First-principles data

gaseous MoCpMe2, name: (cyclopentadienyl)dimethylmolybdenum by ωB97M-V without VV10//ωB97X-D3(BJ) (remark: not checked against measurements; a ground state's spin is unsure) => isotropic static electronic polarizability 18.2 Å3
Ge on Sn's site in free-standing monolayer 1T-SnSe2 by DFT-HSE06 (remark: not checked against measurements) => formation energy when neutral (from diamond-structure Ge and α-Sn) 0.90 eV
trigonal Ni₂Al₃ (P3̄m1), interstitial Ti by DFT-PBEsol (remark: not checked against measurements) => defect formation energy relative to the lowest-energy Ti site at the Ni-rich limit where a native defect becomes spontaneous 0.00 eV, defect formation energy relative to the lowest-energy Ti site at the Al-rich limit where a native defect becomes spontaneous 0.00 eV, formation energy relative to the most stable Ti site, at the midpoint of the chemical potential range 0.00 eV
Mg_Al at the 180° (101̄0) domain wall in wurtzite AlN, zigzag IDB*, εxx = εyy = -2% with z along the polar axis, charge q = -1, 1 defect per 92 Å² of domain wall, wall displaced as a flat plane by r2SCAN+rVV10 (remark: not checked against measurements; uncorrected for its images' field, which can attract the wall) => easier-direction activation barrier for a domain-wall step across the defect 3.739 eV, barrier to the wall stepping through the defect in the less favorable direction 3.938 eV, overall energy barrier for the domain wall to pass the defect, easier direction 3.943 eV, maximum cumulative energy rise as the domain wall passes the defect, harder direction 3.949 eV
otherwise H-covered Si(110), band of the antisymmetric Si-H stretch of SiH2 bonded to Cl and Si (one mode per cell) at the reacting site after the step SiH2Cl2(g) → SiH2Cl* + Cl* (at two bonded surface atoms (bare Si and bare Si)), 1.3 nm² cell by DFT-PBEsol (remark: not checked against measurements; the product may have lower forms) => infrared band strength per cell for out-of-plane polarisation 0.9 km/mol
aqueous conversion of [Zn(C3H3O4)(H2O)5]⁺ (octahedral, singlet, ligand bound by 1 carboxyl O, protonated at carboxyl O) to [Zn(C3H3O4)(H2O)4]⁺ (trigonal bipyramidal, singlet, ligand bound by 1 carboxyl O, protonated at carboxyl O), balanced by liquid water; ligand, in any protonation state: malonate by ωB97M-V/SMD//B3LYP-D4 with no outer waters (remark: not checked against measurements) => standard Gibbs free energy change at 25 °C 7.7 kJ/mol
amorphous In-Ga-Zn oxide (In:Ga:Zn = 5:1:3), In atom (with a share of the trapped electrons; neighbours O at 2.11, 2.23, 2.27 and 2.43 Å; nearest metal In at 2.82 Å; 4.17 Å from the defect) at interstitial H (charge -1; as a hydroxyl; nearest metals In at 2.4 Å, In at 2.6 Å, In at 2.6 Å, Ga at 2.7 Å and In at 3.0 Å) by DFT-r2SCAN (remark: such values missed their lab check, which had only other elements; a learned potential made the glass; the structure isn't a minimum in HSE06; it may ionize in a larger cell; metals trap two of the electrons, and in HSE06 such forms are almost never as stable as charge +1) => ¹¹⁵In quadrupole coupling C_Q (eQV_zz/h) -298 MHz, quadrupolar asymmetry 0.19
amorphous Ga-Zn oxide (Ga:Zn = 2:1), O atom (of a hydroxyl; neighbours Zn at 1.91 Å (which has 4 O), Zn at 1.95 Å (4 O), Zn at 2.07 Å (4 O); H at 1.017 Å; 1.02 Å from the defect) at interstitial H (charge +1; as a hydroxyl; nearest metals Zn at 2.2 Å, Zn at 2.4 Å, Zn at 2.5 Å, Ga at 2.7 Å and Zn at 2.9 Å) by r2SCAN ΔSCF (remark: a learned potential made the glass; without the cell's charged background, about 0.2 eV higher per unit of positive charge) => core-electron binding energy shift ΔCEBE of O 1s from the O mean in the defect-free film 1.23 eV
α-cristobalite SiO₂ cut along the (101) plane and hydroxylated to 4.9 Q³ Si–OH groups per nm², etch step (*O)SiF3 + CF4(g) → *OCF3 + SiF4(g) (CF4 breaking the last Si-O back bond; once the site has reacted with 2 HF), simulation box with 1.63 nm² in-plane area by HSE06-D3(BJ)//r2SCAN+rVV10 with a ωB97M-V cluster correction (remark: not checked against measurements) => adsorption energy E_ads before reaction (negative = exothermic) -0.18 eV, E(separated products) − E(separated reactants) 0.03 eV, relative energy of the adsorbed product state (separated reactants = 0) -0.10 eV, energy required to desorb the volatile reaction product 0.13 eV
2H-WSe₂ (P6₃/mmc), In substitutional on W by DD-RSH-CAM (remark: this method missed its lab check on levels) => no-phonon line energy for electron trapping by the defect in charge state 0 0.89 eV, lattice relaxation energy for electron capture by the 0 charge state 0.08 eV, luminescence band maximum for radiative capture of an electron by the defect with charge 0 0.81 eV, emission linewidth at 300 K for electron capture by the 0 charge state 0.15 eV
orthorhombic RhSi (Pnma), random distribution of silicon vacancies, concentration 6% on the silicon sublattice, 3.0 per 100 sites overall by DFT-PBEsol => typical Si–Si nearest-neighbor distance 2.64 angstrom, typical shortest Si–Rh distance for each Si atom 2.40 angstrom, typical Rh–Rh nearest-neighbor distance 2.85 angstrom
a 2-atom Al cluster on Mo(110), lowest form found, unreacted with the surface by RPBE (remark: the same calculation in r2SCAN+rVV10 missed its lab check) => cluster binding energy per atom vs. separated adatoms on the surface (positive = bound) 0.16 eV, energy cost of splitting off one atom as an isolated adatom 0.32 eV, formation energy per atom with respect to bulk metal -0.54 eV, Eb = (E_slab + n E_atom − E_cluster/slab)/n 3.70 eV